Calculated properties

crystal & space group & case & method & remark & result \\
\hline
α-Na2Cr2O7 & - & Cl(O) (site 1 of 7), 1/28 substitution & HSE06 & - & lattice constant a 7.309 Å; lattice constant b 6.987 Å; lattice constant c 7.617 Å; mean distance from the doped site to its nearest neighbour 2.196 Å; change in volume per atom 5.117 % \\
Sn5Si2Ge7 & No. 160 & neutral H(i), 42-atom supercell, elemental reference states & HSE06 & doubtful: it includes the strain energy of another functional's geometry & defect formation energy 1.97 eV \\
Ba3SrO4 & No. 38 & - & WC & doubtful: it includes the strain energy of another functional's geometry & energy of formation -2.52 eV/atom \\
Ti3AlC2 & No. 194 & - & HSE03 & - & density of states within about 0.4 eV of the Fermi level 0.254 states/eV per atom \\
YScPt & No. 157 & Hf(Y), 1/9 substitution & r2SCAN & - & density of states within about 0.4 eV of the Fermi level 0.879 states/eV per atom \\
Cd3HgSeTe3 & No. 8 & (010) surface, film 9.1 angstroms in thickness & HSE06 & - & surface energy 0.19 J/m2 \\
BaIrPdIn2 & No. 129 & neutral Ir(i), supercell of 30 atoms & HSE06 & - & density of states within about 0.4 eV of the Fermi level 0.431 states/eV per atom \\
MgV2O5 & No. 63 & Cd(V), 12.5% Cd doping & PBEsol & - & net spin moment of the cell 5 μB; largest spin moment on one atom 0.674 μB \\
HfZrGe2O8 & P-1 & - & r2SCAN & - & hole mass (harmonic mean over directions) 1.871 m_e; energy of mixing from ZrGeO4 and HfGeO4 in the P21/c structure 0.714 meV/atom \\
Y2SiSe & P4/mmm & neutral Y vacancy (next to 4 Se and 2 Si), 32-atom cell, from the pure elements & TM & doubtful: it includes the strain energy of another functional's geometry & defect formation energy 4.28 eV \\
ZnGeO3 ilmenite & - & Nb(Zn), 1/8 substitution & r2SCAN & doubtful: the moment doesn't fit the electron count, so bands are partly filled on this k-mesh & net spin moment of the cell 2.856 μB; largest spin moment on one atom 1.509 μB \\
MnB3 & No. 12 & - & r2SCAN & - & bulk modulus 249 GPa \\
RaHN & No. 107 & - & HSE06 & - & calculated widest gap near the Fermi level 1.879 eV; calculated gap between filled and empty levels 1.879 eV \\
Y3Sc4N7 & No. 107 & - & r2SCAN & - & energy of formation -2.03 eV/atom \\
Sr3CuPtO6 & No. 15 & Cr(Pt), 1/4 substitution & PBEsol & not the ground state; doubtful: the moment doesn't fit the electron count, so bands are partly filled on this k-mesh & calculated widest gap near the Fermi level 0.654 eV; calculated gap between filled and empty levels 0.000 eV \\
Y3BiTe2 & No. 12 & - & r2SCAN & - & calculated band gap 0.00 eV \\
CaAl2Si2-type BaMg2As2 & No. 164 & (11-20) surface, film 13.4 angstroms in thickness & HSE12s+SOC & - & calculated band gap 1.86 eV \\
CsNaSb & No. 139 & (100) surface, film 10.9 angstroms in thickness & optPBE-vdW & - & work function 2.67 eV \\
IrRhZnAl & No. 216 & (110) surface, film 10.5 angstroms in thickness & HSE06 & - & work function 4.76 eV \\
BaSr2Ca3 & No. 123 & - & r2SCAN & - & volume 51.1 Å³/atom \\
YPt2Ge & No. 62 & Si(Ge), 1/8 substitution & r2SCAN+SOC & - & density of states within about 0.4 eV of the Fermi level 0.336 states/eV per atom \\
Sc2AuAl3 & No. 166 & In(Au), 1/8 substitution & r2SCAN+SOC & - & density of states within about 0.4 eV of the Fermi level 0.640 states/eV per atom \\
Ca5H5BrCl9 & No. 1 & middle pair & HISS+SOC & doubtful: it includes the strain energy of another functional's geometry & interaction energy of the pair (negative for attraction) -0.001 eV \\
BaNiO3 & No. 186 & Ca(Ba), 1/6 substitution & r2SCANh & - & calculated widest gap near the Fermi level 2.865 eV; calculated gap between filled and empty levels 2.865 eV \\